DFT results

At the r2SCAN level, cleavage through a sheet of Se on Rh sites in the (111) plane of Rh [Fm-3m] (4.0 Se per nm² or 1 per 4 primitive cells of the plane, neutral cell, cut between atomic planes 2.19 Å apart) (remark: this method missed its lab check; r2SCAN probably overstates the clean faces' magnetism) shows a segregation energy per Se atom from the bulk to the relaxed fracture surface (negative for an embrittler) of -2.13 eV and a relaxed (W_sep − W_sep,pure)/W_sep,pure of -30.1 %.